| Formula | Symmetry | System | Method | Remark | Result |
|---|---|---|---|---|---|
| Zn2BeTe3 | Imm2 | (100) surface plane, 6.3 Å thick layer | MS0 | doubtful: it includes the strain energy of another functional's geometry | surface energy 0.36 J/m2 |
| SnAu3Sb2 | I4/mmm | neutral v_Au (next to 2 Sb and 4 Sn), 30-atom cell, chemical potentials of the pure elements | hybrid DFT (HSE06) | doubtful: it includes the strain energy of another functional's geometry | formation energy 1.19 eV |
| HfZr2N3 | P21/m | - | DFT-PBEsol | - | formation energy -1.92 eV/atom |
| Ni2MgSi2 | - | (100)-oriented film, roughly 11 angstroms thick, using the ordered phase's crystallographic axes, outermost magnesium atoms replaced by scandium | hybrid DFT (HSE06) | - | density of states within about 0.2 eV of the Fermi level 0.417 states/eV per atom |
| Bi2S3O12 | C2/c | Sb_Bi, sublattice concentration 1/4 | hybrid DFT (HSE06) | - | lattice constant a 17.50 Å; lattice constant b 6.828 Å; lattice constant c 8.837 Å; mean distance from the doped site to its 9 nearest neighbours 2.599 Å; change in volume per atom 0.678 % |
| FeCo2Ni2 | R-3m | (10-11) surface, 6.4 Å film | DFT (r2SCAN) | - | surface energy 2.56 J/m2 |
| Ni4PtFeMn4 | P4mm | (110) surface plane, 4.1 Å thick layer | hybrid DFT (HSE06) | - | net magnetic moment 2.43 μB/atom |
| PtCoWTi | Pmmm | neutral v_Ti, 32-atom cell, chemical potentials of the pure elements | SevenNet-l3i5 (machine-learned potential) | doubtful: it relaxed to a cell whose proportions differ from the given one's by over 8% | formation energy 2.64 eV |
| In5GeS4 | I4/m | - | DFT (r2SCAN) | - | formation energy -0.49 eV/atom |
| ZnBeGe2As4 | I-4 | - | hybrid DFT (HSE06) | - | volume 21.2 Å³/atom |
| CZTS | I-42m | Rh_Zn, sublattice concentration 1/4 | DFT (LDA) | doubtful: it includes the strain energy of another functional's geometry | substitution energy 1.92 eV |
| Co2ZrAs2 | P4/nmm | (100) surface plane, 5.9 Å thick layer | PBEsol+DMFT | - | largest lasting moment of a d shell in the paramagnet 0.377 μB; largest instantaneous moment of a d shell 1.446 μB; mass enhancement of the quasiparticles 1.461 |